First-principles data

| crystal | symmetry | case | method | calculated band gap [eV] |
|---|---|---|---|---|
| W2OF8 | C2/m | +3.6% biaxial strain in the (001) plane | HSE06 | 1.1 |
| Pd$_{8}$Te | I4/mmm, #139 | +2% strain along the [001] axis, no transverse cell relaxation | vdW-DF2 | 0.0 |